* the gas-phase ligand exchange GeH(CH3)3 + Al(CH3)3 → Ge(CH3)4 + AlH(CH3)2: ωB97X-D3(BJ) Ge-C distance (new bond in the first product) 1.95 Å, Ge-C Mayer bond order (new bond in the first product) 1.05, Hirshfeld charge on the Ge in the first product 0.40 e, Al-H distance (new bond in the second product) 1.59 Å, Al-H Mayer bond order (new bond in the second product) 0.94, Hirshfeld charge on the Al in the second product 0.55 e
* wurtzite gallium mononitride, calcium–fluorine complex (Ca$_\text{Ga}$–F$_\text{N}$), charge +1, atom: F with 3 Ga at 2.13 to 2.23 Å and 1 Ca at 2.22 Å, part of the defect: HSE06 ΔSCF on r2SCAN geometries (remark: such values missed their lab check, which had only other elements) core-level F 1s binding-energy shift (relative to F on N's site at charge +2) -0.14 eV
* H-terminated Ge(100)-(2×1) (one H per dimer atom), etch step (*Ge)2(*GeH)GeI + HI(g) → (*Ge)2GeI2 + *GeH2 (HI breaking the Ge-Ge dimer bond), 1.28 nm² surface cell: r2SCAN+rVV10 zero-point correction to the adsorption energy before reaction 0.02 eV, zero-point correction to the reaction energy (from the separated reactants to the product) 0.08 eV
* (0001) face of beta-Si$_{3}$N$_{4}$ bearing 6.0 NH$_{2}$ and 6.0 NH species per square nanometre, O atom (in a molecule with no bond to the surface; bonded to H and O; donating an H bond to N; one of 2 alike) of intact adsorbed H2O2, adsorbate coverage of 0.67 per nm²: r2SCAN+rVV10 bond length O-H 1.00 Å, bond length O-O 1.46 Å, hydrogen-bond length from H to its acceptor (donated to N) 1.73 Å, height above the adsorbate-free surface's top heavy atom 1.6 Å
* reaction Ti(CH3)Cl3* → TiCl3* + CH3* on Si-terminated C54-TiSi2(111) precovered with 8.8 CH3 per nm², surface cell area 1.36 nm²: harmonic transition-state theory on rev-vdW-DF2 (remark: this method missed its lab check on clean surfaces' barriers; the surface itself rearranges; an adsorbed state may be short-lived; it may split as it lands; the layer rearranges into a higher form than its reference, and a lower one may exist; may include a further rebuilding of the surface; only an estimate, as no saddle converged; may be too fast, as any rise to the separated fragments isn't counted) log10 of the forward rate constant in s⁻¹ (200 °C) -14.0, log10 of the forward rate constant in s⁻¹ (300 °C) -9.6, log10 of the forward rate constant in s⁻¹ (400 °C) -6.6
* interstitial O near the SiO$_{2}$/4H-SiC interfaces on both polar faces, a-SiO$_{2}$ on 4H-SiC(000$\bar{1}$), C face, interface 2, 0.6 Å into the SiO$_{2}$, neighbours 2 Si at q = 0, 2 Si at q = -2: HISS (remark: one site in one model; a metastable level in HSE06; includes a wider rearrangement of the stack; its rebonding leaves an atom further out short of a bond; the defect moves or rebonds away from this site; not converged with the cell's size; the same calculation in HSE06 missed its lab check) transition level above valence band of 4H-SiC (-1/-2) 2.97 eV
* amorphous oxide of Ga and Zn in the atomic ratio 5:1, O atom (neighbours Ga at 1.82 Å (which has 3 O), Ga at 1.82 Å (4 O), Zn at 2.17 Å (4 O); 2.9 Å from the defect) at an O vacancy with one H 2.3 Å away (charge 0; as H on metal; the missing O was bonded to 3 Ga; the metals nearest to the vacant site are Ga at 1.8 Å, Ga at 2.0 Å, Ga at 2.2 Å, Ga at 3.1 Å and Zn at 3.4 Å): r2SCAN meta-GGA (remark: not checked against measurements; a learned potential made the glass; this form is never the stable one in HSE06) isotropic ¹⁷O hyperfine coupling -37.0 MHz, principal ¹⁷O hyperfine value (smallest in size) -25.0 MHz, principal ¹⁷O hyperfine value (middle in size) -25.6 MHz, principal ¹⁷O hyperfine value (largest in size) -60.3 MHz
* amorphous HfO$_{2}$ with 6.7 OH groups/nm², N atom (in C7H11HfN; bonded to 2 C and Hf, and to Hf of the surface) of the adsorbed product of the step O-H* + O-Hf(C5H5)(NMe2)2* → (O)2Hf(C5H5)(NMe2)* + HNMe2 (earlier: HfCp(NMe2)3 binds at O-H and loses NMe2 as HNMe2), adsorbate coverage of 0.84 per nm²: r2SCAN ΔSCF on r2SCAN+rVV10 geometries (remark: its lab check passed, but had no case like this; one small patch, and a learned potential made the glass; the product may have lower forms) core-level N 1s binding energy (from the vacuum level of the adsorbate-free surface, calibrated to one measured line) 402.46 eV